First-principles data

scalar-relativistic r²SCAN run on free pair of neutral argon and osmium atoms, lowest state found, referenced to the free atoms (remark: not checked against measurements; lacks spin-orbit coupling, which matters here) finished: interaction potential at an internuclear distance of 1.6 Å = 10.81 eV, interaction potential at an internuclear distance of 1.8 Å = 4.805 eV, interaction potential at an internuclear distance of 2 Å = 2.366 eV, interaction potential at an internuclear distance of 2.2 Å = 1.076 eV, interaction potential at an internuclear distance of 2.4 Å = 0.491 eV, interaction potential at an internuclear distance of 2.6 Å = 0.219 eV
scalar-relativistic ωB97M-V run on an isolated pair of neutral V and Te atoms, lowest electronic state found, relative to the separate atoms (remark: not checked against measurements) finished: interaction potential at an internuclear distance of 0.7 Å = 627.2 eV, interaction potential at an internuclear distance of 0.8 Å = 393.1 eV, interaction potential at an internuclear distance of 0.9 Å = 258.4 eV, interaction potential at an internuclear distance of 1 Å = 172.4 eV, interaction potential at an internuclear distance of 1.1 Å = 114.6 eV, interaction potential at an internuclear distance of 1.2 Å = 74.78 eV
scalar-relativistic MP2 run on free pair of neutral iodine and hafnium atoms, lowest state found, referenced to the free atoms (remark: not checked against measurements; lacks spin-orbit coupling, which matters here) finished: interaction potential at an internuclear distance of 1.8 Å = 9.520 eV
scalar-relativistic PBE0 run on free pair of neutral copper and strontium atoms, lowest state found, referenced to the free atoms (remark: not checked against measurements) finished: interaction potential at an internuclear distance of 0.25 Å = 11153.1 eV, interaction potential at an internuclear distance of 0.3 Å = 7246.2 eV, interaction potential at an internuclear distance of 0.35 Å = 4820.9 eV, interaction potential at an internuclear distance of 0.4 Å = 3363.7 eV, interaction potential at an internuclear distance of 0.45 Å = 2407.4 eV, interaction potential at an internuclear distance of 0.5 Å = 1753.4 eV